Computed values

Experiment gives RbI (rocksalt, Fm-3m) at ambient pressure a bulk modulus of 10.6 GPa (293 K). Calculations on rock-salt RbI in Fm-3m (at 1 GPa) with PBEsol yield a bulk modulus B0 of 16 GPa.